First-principles data

Task: estimate the r²SCAN on HSE06 geometries result for Rh on Si's site in diamond cubic Si (Fd-3m) (charge 0, spin 1/2, about C3v symmetry, nucleus: Si with 4 Si at 2.35 to 2.36 Å, 3.79 Å from the atom with the most spin, mean of 3 alike) (remark: sensitive to the k-mesh; the isotropic part lacks core polarization).
Answer: isotropic hyperfine constant a(²⁹Si) -26.2 MHz and ²⁹Si dipolar hyperfine coupling T (A∥ = a_iso + 2T) -3.62 MHz